gaseous HfFCl⁺, doublet, cation of: chlorofluorohafnium by ωB97X-D3(BJ) => Hirshfeld charge on Hf 1.19 e, Hirshfeld charge on F -0.17 e, Hirshfeld charge on Cl -0.02 e, Hirshfeld atomic spin population of hafnium 0.98, Hirshfeld atomic spin population of fluorine 0.01, Hirshfeld atomic spin population of chlorine 0.01
rutile TiO2, I-4 phase, (001) film under 25% of the coherent epitaxial strain for WO2 by LDA (remark: not checked against measurements; its symmetry isn't settled) => elastic strain energy relative to the stress-free state 21.0 meV per formula unit, average in-plane stress (tensile positive) 6.1 GPa, biaxial strain (positive = tensile) 1.69 %
decomposition of surface-bound C2H4 to surface-bound CH2CH and hydrogen adatom on Ir(111) by r2SCAN+rVV10//rev-vdW-DF2 (remark: the same calculation in rev-vdW-DF2 missed its lab check) => energy barrier for the surface reaction from the adsorbed initial state 0.20 eV, energy of the activated complex relative to the reactant in the gas phase -1.40 eV
transition state of the first step of aqueous silicon–nitrogen bond cleavage by HF2⁻ in the silicon nitride model compound Si(NH2)2F–NHSiH3, 1 further explicit water, etchant at 1 mol/L, associative path; at this point: Si-F forms and H transfer by ωB97M-V/SMD//B3LYP-D4 => Si-N WBO (bond to leaving group) 0.75, IAO partial charge of the central Si 1.84 e, IAO charge on the leaving N -1.20 e, Si-F Wiberg bond order (forming bond) 0.12
amorphous multicomponent oxide with In, Ga and Zn cations in a mole ratio of 4:1:1, O atom (bonded to 2 In and 1 Ga; to 3 In and 1 Ga without the defect; 1.72 Å from the defect) at interstitial H (charge +1; as a hydroxyl; nearest metals In at 2.4 Å, In at 2.8 Å, In at 2.8 Å, In at 2.9 Å and Ga at 3.0 Å) by r2SCAN (remark: not checked against measurements; a learned potential made the glass; without the cell's charged background, about 0.2 eV higher per unit of positive charge; with the core hole its sign may differ) => initial-state chemical shift of the O 1s binding energy from its mean in the defect-free film 0.08 eV, initial-state O 1s core-level binding energy shift relative to the same atom in the defect-free structure 0.02 eV
niobium sulfide NbS in #187, structure optimized with r2SCAN by HSE06 + Boltzmann transport with a constant mean free path (remark: not checked against measurements) => transverse orbital magnetoresistance ratio averaged over three axes for field times mean free path of 100 T nm 0.38 %, transverse orbital magnetoresistance ratio averaged over three axes for field times mean free path of 1000 T nm 17 %, longitudinal orbital MR ratio [ρ(B) − ρ(0)]/ρ(0) at Bℓ = 100 T nm, three-axis mean 0.21 %, longitudinal orbital MR ratio [ρ(B) − ρ(0)]/ρ(0) at Bℓ = 1000 T nm, three-axis mean 11 %
bare AlN(10-10), intact adsorbed iPrOH, coverage 1.08 per nm² by r2SCAN on r2SCAN+rVV10 geometries (remark: at best metastable, as a reacted form is lower) => adsorbate-induced VL shift vs. the surface before adsorption -1.20 eV
amorphous InGaZnO4 of low density (5.24 g/cm³), O atom (bonded to 2 In and 2 Zn; 2.84 Å from the defect) at interstitial H (charge -1; as H on metal; nearest metals In at 1.8 Å, In at 1.9 Å, Zn at 2.8 Å, Zn at 3.0 Å and Zn at 3.3 Å) by HSE06 on r2SCAN geometries (remark: such values missed their lab check; a learned potential made the glass; usually not the lowest form at this charge; includes a lasting rearrangement of the glass) => nuclear quadrupole coupling constant C_Q of ¹⁷O 2.53 MHz
OSG network (SiCOH) of composition Si22C22O33H66 with as many CH3 groups as silicon atoms, reaction Si-O + HBr → Si-Br + H-O of one molecule with one Si-O bond, at one 1.64 Å bond picked for a low transition state, with the attacked Si bonded to O at 1.62, O at 1.64, O at 1.65 and C at 1.84 Å, and the leaving O to 2 Si at an angle of 127° to the bond by r2SCAN+rVV10 (remark: not checked against measurements; the glass is a bond-switching model) => insertion energy of the intact molecule from the gas phase to a site beside the bond in the empty glass -0.49 eV
the aqueous half-reaction [Fe(C6H5O7)(H2O)3] + e⁻ ⇌ [Fe(C6H5O7)(H2O)3]⁻, ligand, in any protonation state: citrate by PBE0-D3(BJ)/SMD//B3LYP-D4 with no outer waters and a literature proton hydration energy (remark: the same calculation in ωB97M-V/SMD missed its lab check; the method's mean absolute error on like measurements is 0.38 V) => standard electrode potential vs SHE 0.41 V
a 2-atom Bi cluster on Si(111), with one H on each top Si atom, unreacted with the surface by PBEsol (remark: the same calculation in r2SCAN+rVV10 missed its lab check) => energy of the heaped or upright form less the flat-lying form 0.03 eV
cristobalite-like GeSe2 in I-42d, O on Se's site, in the growth that favours it most, with chemical potentials relative to the elements of -2.82 eV for O and -0.42 eV for Se by r2SCAN+rVV10 with HSE06 band edges (remark: the defect may not keep this charge in a larger cell; not checked against measurements) => ΔE_f(q = +1) with the Fermi energy at the VBM 0.99 eV
reaction Mo((CH3)3CN)2(NH2)* → Mo((CH3)3CNH)((CH3)3CN)(NH)* on Mo/N-terminated β-Mo2N(001) by rev-vdW-DF2 (remark: this method puts whole depositions too far uphill; the program warned about an electronic state) => ΔE_rxn (species adsorbed separately) 0.22 eV
gaseous [TaH5]2 by PBE0-D3(BJ) => min. d(Ta-H) (central atom–ligand) 1.755 Å, max. Ta-H bond length (central atom to ligand) 1.922 Å, IAO charge on the central Ta 1.05 e, net Bader charge on the Ta center 2.17 e, intramolecular distance between the two central atoms 2.872 Å
reactant complex of the gas-phase addition Ta((CH3)3CN)(N(CH3)2)3 + N2H4 → Ta((CH3)3CNH)(N(CH3)2)3(NH2NH), singlet spin state by ωB97M-V//ωB97X-D3(BJ) (remark: not checked against measurements) => H − H(separated reactants) at 298 K -41.8 kJ mol⁻¹
Ni(CH3)Cl* + H* -> NiCl* + CH4* on Al/Ni-terminated NiAl (110) by rev-vdW-DF2 (remark: this method missed its lab check; the saddle is only one stage's, and another may be higher; DFT didn't follow the whole path) => activation energy relative to the separately adsorbed reactants 0.40 eV
amorphous Si3N4 with 4.3 NH2 and 4.3 NH per nm², carrying the product of Ru(dmbd)(CO)3 → Ru(dmbd)(CO)2* + CO, reaction Ru(dmbd)(CO)2* + H2 → RuH(CO)2(dmbd·H)*, 1.16 nm² periodic slab model by r2SCAN+rVV10 (remark: one patch of a glass that a learned potential made; the slab has a lower form) => H–C separation at the saddle point for the bond that forms 1.68 Å, Ru–H separation at the saddle point for the bond that forms 1.65 Å, transition-state distance of the cleaved H-H bond 1.07 Å, lower limit on the imaginary-mode wavenumber at the TS 848 cm-1
amorphous multicomponent oxide with In, Ga and Zn cations in a mole ratio of 1:1:2, O atom (bonded to 1 In and 3 Zn; 3.57 Å from the defect) at an O vacancy (charge 0; the missing O was bonded to 1 In, 1 Ga and 2 Zn; nearest metals Ga at 1.7 Å, Zn at 1.7 Å, In at 1.8 Å, Zn at 2.3 Å and In at 3.4 Å) by HSE06 on r2SCAN geometries (remark: such values missed their lab check; a learned potential made the glass) => nuclear quadrupole coupling constant C_Q of ¹⁷O 1.66 MHz
clean In2O3(111), bixbyite (D5_3) structure, top In atom (originally bonded to 5 O) carrying 3 Cl and 2 PMe3 (the surface has 3 H on its O atoms), in-plane supercell area: 1.78 nm2 by r2SCAN+rVV10 (remark: a state may be metastable) => Bader charge q of the indium atom 1.56 e, Q_Bader(ligands, total) -1.45 e, distance the In atom is displaced outwards 2.74 Å, bond length from the In atom to its nearest bonded surface atom 2.21 Å, remaining back-bond count of the In atom to the surface 1
amorphous SiO2 with 2.1 OSiMe3 and 2.1 OH per nm², surface Si atom (bonded to 4 O; 4.1 Å below the surface's top heavy atom; one of 6 alike) by r2SCAN on r2SCAN+rVV10 geometries (remark: one small patch, and a learned potential made the glass; the surface is metastable, as it has a lower form) => Bader charge on Si in the ground state 3.23 e, Si Bader charge (core-hole state, incl. hole charge) 3.50 e, initial-state Si 2p3/2 CLS range over like atoms (max − min) 0.57 eV
Zr(NEt2)4 adsorbed on hydroxylated α-Al2O3(0001), with 15.3 bridging OH per nm², adsorbed without dissociation, 0.73/nm² by r2SCAN+rVV10 => surface preparation energy (distortion to the adsorption geometry) 0.02 eV, deformation energy of the adsorbate 0.19 eV, adsorbate-surface interaction energy E_int at the adsorbed geometry -1.37 eV, nonlocal dispersion component of E_ads -0.93 eV
HexSH adsorbed on bare α-MoO3(010), adsorbed without dissociation, 0.77/nm² by rev-vdW-DF2//r2SCAN+rVV10 (remark: not checked against measurements; the gap nearly closes, so it's sensitive to the cell and method) => E_slab+ads − E_slab − E_ads,free -0.49 eV
dissociation of an isolated SiHCl3 molecule into SiCl3 and H⁻ upon capture of a free electron by B2GP-PLYP-D3(BJ)//ωB97X-D3(BJ) (remark: not checked against measurements) => thermodynamic threshold energy at 0 K 3.30 eV
In_4 on clean monoclinic HfO2(-111), most stable flat-lying geometry by r2SCAN+rVV10 => smallest In-In separation within the cluster 3.06 Å, shortest interatomic distance to O in the surface 2.28 Å, overall charge state of the cluster from Bader charge analysis 0.70 e, total Hirshfeld spin moment of the cluster 0.0 μ_B, binding energy of the cluster to the surface, relative to the free cluster in the same frozen geometry (positive if bound) 3.86 eV